First-principles data

The (010) surface of Y2SSe2 (Immm) (11.2 Å film) was studied in PBEsol, where its surface formation energy equals 0.46 J/m².